Computed values

formula	symmetry	case	method	mean transverse strain [%]
LaCeBr6	P-6, no. 174	uniaxial strain ∥ [0001]: -1.5%	DFT (PBE)	0.932
GeScInSe4	I-4m2, no. 119	uniaxial strain ∥ [001]: -1%	DFT (PBEsol)	0.158
wurtzite ZnS	P63mc	-1% uniaxial strain along [11-20]	DFT (PBEsol)	0.293
MgCdSSe	R3m, no. 160	uniaxial strain ∥ [0001]: -1.2%	DFT (PBEsol)	0.366
ZnSnAsSb	R3m	-1% uniaxial strain along [1-100]	DFT (PBEsol)	0.268
CoPd	P-6m2, no. 187	uniaxial strain ∥ [11-20]: -1.2%	DFT (PBEsol)	0.368
VTiCN	R3m, no. 160	uniaxial strain ∥ [1-100]: -2%	DFT (PBEsol)	0.484
SnGe4STe4	R3m, no. 160	uniaxial strain ∥ [11-20]: +1.5%	rev-vdW-DF2	-0.472
Sc2TeSe	P3m1, no. 156	uniaxial strain ∥ [1-100]: -2.25%	PBE+D3(BJ)	0.594
Ca2Si3C	R32	-2.4% uniaxial strain along [1-100]	DFT (PBE)	0.778
PbSiGe2	P3m1	-1.5% uniaxial strain along [0001]	r2SCAN meta-GGA	0.280
rutile IrO2	-	uniaxial strain ∥ [110]: -2%	r2SCAN meta-GGA	0.342
Si2GeSn	P-4m2, no. 115	uniaxial strain ∥ [001]: -1%	r2SCAN meta-GGA	0.288
InGaO3	R3c, no. 161	uniaxial strain ∥ [0001]: +4.5%	DFT (PBEsol)	-0.912
LaYO3	P3m1, no. 156	uniaxial strain ∥ [1-100]: -0.75%	DFT (PBE)	0.375
ZnAl2Se4	I-4	-1% uniaxial strain along [001]	DFT (PBE)	0.361